First-principles data

Within hybrid DFT (HSE06), Rb2PtO2 (I4/mmm) is found to have a theoretical smallest direct gap of 2.87 eV.

Rb2ZnSi2O6 (C2221) was studied in hybrid DFT (HSE06), where its theoretical smallest direct gap equals 5.93 eV and its bandgap calculated with spin–orbit coupling (SOC) equals 5.89 eV.

GaPSe2S2 (C2) was studied in hybrid DFT (HSE06), where its theoretical smallest direct gap equals 2.95 eV and its bandgap calculated with spin–orbit coupling (SOC) equals 2.63 eV.

MnSnO4 (I41md) was studied in hybrid DFT (HSE06), where its theoretical smallest direct gap equals 2.57 eV and its bandgap calculated with spin–orbit coupling (SOC) equals 2.40 eV.

Within hybrid DFT (HSE06), HgZnTe2 (P-4m2) is found to have a theoretical smallest direct gap of 0.97 eV, a bandgap calculated with spin–orbit coupling (SOC) of 0.67 eV and a theoretical minimum direct band gap with spin-orbit coupling of 0.67 eV.

Within hybrid DFT (HSE06), CaMgTe2 (Pmmn) is found to have a theoretical smallest direct gap of 2.35 eV, a bandgap calculated with spin–orbit coupling (SOC) of 1.97 eV and a theoretical minimum direct band gap with spin-orbit coupling of 2.08 eV.

Within hybrid DFT (HSE06), Sr8RhSi2O14 (C2) is found to have a theoretical smallest direct gap of 2.04 eV.

Within hybrid DFT (HSE06), Ca3Si4P6 (P21/m) is found to have a theoretical smallest direct gap of 1.04 eV and a bandgap calculated with spin–orbit coupling (SOC) of 0.89 eV.

Within hybrid DFT (HSE06), CoBr2·4H2O (P21/c) is found to have a theoretical smallest direct gap of 4.63 eV.

Within hybrid DFT (HSE06), YbPS4 (I41/acd) is found to have a theoretical smallest direct gap of 1.40 eV.

Ag2CdSiSe2S2 (Fmm2) was studied in hybrid DFT (HSE06), where its theoretical smallest direct gap equals 1.72 eV and its bandgap calculated with spin–orbit coupling (SOC) equals 1.54 eV.

Within hybrid DFT (HSE06), Cs2Li3FeO4 (Ibam) is found to have a theoretical smallest direct gap of 3.90 eV.

Within hybrid DFT (HSE06), FePoBr6 (P-1) is found to have a theoretical smallest direct gap of 2.96 eV and a bandgap calculated with spin–orbit coupling (SOC) of 1.69 eV.

C16H15BrCl3NO2 (P-1) was studied in hybrid DFT (HSE06), where its theoretical smallest direct gap equals 2.88 eV and its bandgap calculated with spin–orbit coupling (SOC) equals 2.86 eV.

K2ReS4 (P21/m) was studied in hybrid DFT (HSE06), where its theoretical smallest direct gap equals 0.64 eV.

Within hybrid DFT (HSE06), Sr2(NO3)(OH)3 (P-62m) is found to have a theoretical smallest direct gap of 5.24 eV and a bandgap calculated with spin–orbit coupling (SOC) of 4.74 eV.

Ba3Bi2Se6 (C2/m) was studied in hybrid DFT (HSE06), where its theoretical smallest direct gap equals 1.27 eV, its bandgap calculated with spin–orbit coupling (SOC) equals 0.87 eV and its theoretical minimum direct band gap with spin-orbit coupling equals 0.91 eV.

Pr3Au3Sb4 (I-43d) was studied in hybrid DFT (HSE06) (remark: 4f levels left out), where its theoretical smallest direct gap equals 1.03 eV, its bandgap calculated with spin–orbit coupling (SOC) equals 0.72 eV and its theoretical minimum direct band gap with spin-orbit coupling equals 0.91 eV.

Within hybrid DFT (HSE06), SrMg2Ti2O7 (Imm2) is found to have a theoretical smallest direct gap of 4.57 eV and a bandgap calculated with spin–orbit coupling (SOC) of 3.77 eV.

Within hybrid DFT (HSE06), NaMgGaF6 (P-31c) is found to have a theoretical smallest direct gap of 8.91 eV and a bandgap calculated with spin–orbit coupling (SOC) of 8.83 eV.

Rb3KAg2H6 (P-3m1) was studied in hybrid DFT (HSE06), where its theoretical smallest direct gap equals 3.21 eV and its bandgap calculated with spin–orbit coupling (SOC) equals 3.18 eV.

Within hybrid DFT (HSE06), Na3Li(NO3)4 (R32) is found to have a theoretical smallest direct gap of 5.06 eV and a bandgap calculated with spin–orbit coupling (SOC) of 5.02 eV.

Within hybrid DFT (HSE06), scheelite LiErF4 (remark: 4f levels left out) is found to have a theoretical smallest direct gap of 10.30 eV.

Within hybrid DFT (HSE06), C12H9Cl2CuN3S (Cc) is found to have a theoretical smallest direct gap of 1.95 eV.

TlSr2LaS4 (P2/m) was studied in hybrid DFT (HSE06), where its theoretical smallest direct gap equals 1.93 eV, its bandgap calculated with spin–orbit coupling (SOC) equals 1.23 eV and its theoretical minimum direct band gap with spin-orbit coupling equals 1.92 eV.

Within hybrid DFT (HSE06), MoO2Cl2 (Pmm2) is found to have a theoretical smallest direct gap of 2.37 eV and a bandgap calculated with spin–orbit coupling (SOC) of 2.33 eV.

Within hybrid DFT (HSE06), V2P2O7 (C2/m) is found to have a theoretical smallest direct gap of 4.33 eV.

Within hybrid DFT (HSE06), SrNiTiS3 (P21/m) is found to have a theoretical smallest direct gap of 1.15 eV.

Ca3Al2Sb4 (Pnnm) was studied in hybrid DFT (HSE06), where its theoretical smallest direct gap equals 0.58 eV, its bandgap calculated with spin–orbit coupling (SOC) equals 0.43 eV and its theoretical minimum direct band gap with spin-orbit coupling equals 0.43 eV.

C32H30Si2 (P-1) was studied in hybrid DFT (HSE06), where its theoretical smallest direct gap equals 1.01 eV and its bandgap calculated with spin–orbit coupling (SOC) equals 0.91 eV.

K2NaGdCl6 (Fm-3m) was studied in hybrid DFT (HSE06), where its theoretical smallest direct gap equals 6.19 eV.

Mg2Mn(PO4)2 (P21/c) was studied in hybrid DFT (HSE06), where its theoretical smallest direct gap equals 5.20 eV.